Simulation summary

Within r2SCAN+rVV10, rhombohedral MnSc2HfSe6 (manganese scandium hafnium selenide) in R3 is found to have an E_form of -1.63 eV/atom.